When monoclinic In₃AlP₃As [Pm] (at the lattice parameters of In₃AlP₃Sb) is calculated with HSE03, the calculated E_g^dir is 1.002 eV.
When C2H5F6N2Bi [P21/c] is calculated with DFT (LDA) (remark: doubtful), the reciprocal of the direction-averaged inverse hole effective mass is 7.964 m_0.